DFT results

With hybrid DFT (HSE06), we obtain for CdZn6Se7 (space group R3m) a calculated bandgap energy of 1.92 eV. With DFT (PBEsol), we obtain for MoTiCSi (space group R3m) (at 1.5 GPa) a V/N of 12.7 Å^3/atom. With BEEF-vdW, we obtain for Al7PAs4Sb2 (space group R3m) a frequency of the lowest Γ-point optical mode (negative values denote imaginary frequencies) of 36.24 cm⁻¹. Calculations on Si4CGe3 (space group P3m1) with SevenNet-l3i5 (machine-learned potential) yield a V/N of 18.9 Å^3/atom.